Crystal	Case	Theory	Result
[In(C2H3O3)(H2O)4]²⁺ in aqueous solution	octahedral, singlet, ligand bound by 1 alcohol OH and 1 carboxyl O, protonated at coordinated alcohol O; ligand, in any protonation state: glycolate	B3LYP-D4/C-PCM with no outer waters	r(In–O_carboxyl) 2.117 Å; bond length from In to the ligand's alcohol OH 2.234 Å; shortest In–OH2 bond length 2.191 Å; longest In–O(H2O) bond 2.215 Å
[In(C3H6NO3)(H2O)4]²⁺ in aqueous solution	octahedral, singlet, ligand bound by 1 amine N and 1 carboxyl O, protonated at alcohol O; ligand, in any protonation state: L-serinate	B3LYP-D4/C-PCM with no outer waters	r(In–O_carboxyl) 2.150 Å; indium–amine nitrogen bond length 2.239 Å; shortest In–OH2 bond length 2.206 Å; longest In–O(H2O) bond 2.233 Å
aqueous [In(C2H4NO2)(OH)(H2O)3]⁺	distorted octahedral, singlet, ligand bound by 1 amine N and 1 carboxyl O; ligand, in any protonation state: glycinate	B3LYP-D4/C-PCM with no outer waters	r(In–O_carboxyl) 2.172 Å; indium–amine nitrogen bond length 2.262 Å; In–O(hydroxide) bond distance 2.051 Å; shortest In–OH2 bond length 2.270 Å; longest In–O(H2O) bond 2.295 Å